{"formula": "ordered K₁.₅Li₁.₅P₀.₅As₀.₅", "sg": "R3m", "case": "Sn-for-As substitution, 1 of 4 replaced", "xc": "GGA-PBEsol", "lattice constant a [Å]": 5.909, "length of lattice vector c [Å]": 21.94, "mean distance between the dopant and its 3 nearest neighbours [Å]": 2.713, "per-atom volume change ΔV/V0 [%]": 2.995}
{"formula": "InGaPSb", "sg": "P3m1", "case": "Pb substituting for In, 1 in 9", "xc": "GGA-PBEsol", "lattice constant a [Å]": 4.226, "length of lattice vector c [Å]": 7.053, "mean distance between the dopant and its 4 nearest neighbours [Å]": 2.773, "per-atom volume change ΔV/V0 [%]": 1.075}